DFT results

formula; system; functional; remark; result
the bcc Mo(110) / 2 atomic planes of rock-salt TiN(001) / bcc Mo(110) junction; listed from the bottom up, matched at 7:5:7 surface cells, strained by up to 2.6%, each crystal's close-packed rows turned from the last one's by 9° then 9°; r²SCAN; an idealized interface; "interlayer spacing between the TiN and the upper Mo 2.14 Å; minimum N-Mo distance at the interface between the TiN and the upper Mo 2.10 Å; minimum Ti-Mo distance at the interface between the TiN and the upper Mo 2.53 Å"
C54 TiSi2(001) / 7 atomic planes of N-terminated rock-salt TiN(111) / hcp Ru(0001) junction; listed from the bottom up, matched at 3:7:9 surface cells, strained by up to 2.7%, each crystal's close-packed rows turned from the last one's by 18° then 19°, with a the shortest axis and c the longest; r²SCAN; an idealized interface; "interlayer spacing between the TiN and the upper Ru 1.76 Å; minimum N-Ru distance at the interface between the TiN and the upper Ru 2.00 Å; minimum Ti-Ru distance at the interface between the TiN and the upper Ru 2.82 Å"
the fcc Cu(111) / 4 atomic planes of CsCl-type NiAl(110) / fcc Cu(111) junction; listed from the bottom up, matched at 16:8:16 surface cells, strained by up to 3.3%, each crystal's close-packed rows turned from the last one's by 10° then 10°, the two leads aligned; r²SCAN; an idealized interface; "lower-interface interlayer spacing, Cu–NiAl 2.17 Å; nearest-neighbour Cu–Al spacing (minimum) between the underlying Cu and the NiAl 2.37 Å; nearest-neighbour Cu–Ni spacing (minimum) between the underlying Cu and the NiAl 2.37 Å"
fcc Cu(111) / 1 atomic plane of bcc Ta(110) / fcc Cu(111) junction; listed from the bottom up, matched at 14:10:14 surface cells, strained by up to 2.1%, each crystal's close-packed rows turned from the last one's by 9° then 9°, the two leads aligned; r²SCAN; "an idealized interface; a layer is distorted or partly rebuilt; a lower structure may exist"; "plane-to-plane distance from the topmost tantalum layer to the first copper layer above it 2.28 Å; separation of the closest Ta–Cu atom pair across the boundary between the Ta and the upper Cu 2.60 Å"
fcc Rh (bottom) / fcc Ir (top) interface on (111) planes; listed from the bottom up, strained by up to 0.6%, close-packed rows parallel; r²SCAN; an idealized interface; "interlayer spacing at the Rh (bottom)/Ir (top) interface 2.21 Å; smallest nearest-neighbour Rh–Ir separation between the lower rhodium and upper iridium crystals 2.70 Å"
fcc Cu(111)/bcc W(110)/fcc Cu(111) sandwich with 4 atomic layers of W; listed from the bottom up, matched at 9:7:9 surface cells, strained by up to 1.7%, each crystal's close-packed rows turned from the last one's by 7° then 7°, the two leads twinned; r²SCAN; an idealized interface; "interplanar spacing across the interface between the lower Cu and the W 2.24 Å; shortest Cu-W nearest-neighbor distance between the lower Cu slab and the W 2.61 Å"
the bcc W(110) / 7 atomic planes of N-terminated rock-salt TaN(111) / bcc W(110) junction; listed from the bottom up, matched at 6:5:6 surface cells, strained by up to 1.3%, each crystal's close-packed rows turned from the last one's by 19° then 19°; r²SCAN; "an idealized interface; a lower structure may exist"; "interlayer spacing between the TaN and the upper W 1.73 Å; minimum N-W distance at the interface between the TaN and the upper W 2.03 Å; minimum Ta-W distance at the interface between the TaN and the upper W 2.74 Å"
junction of (111)-oriented fcc rhodium with (0001)-oriented C40-phase VSi₂; listed from the bottom up, matched at 3:1 surface cells, strained by up to 1.4%, close-packed rows parallel; r²SCAN; an idealized interface; "interfacial layer separation between the bottom Rh and the top VSi₂ 2.05 Å; shortest Rh–Si bond across the interface of lower Rh and upper VSi₂ 2.31 Å; shortest Rh–V bond across the interface of lower Rh and upper VSi₂ 2.55 Å"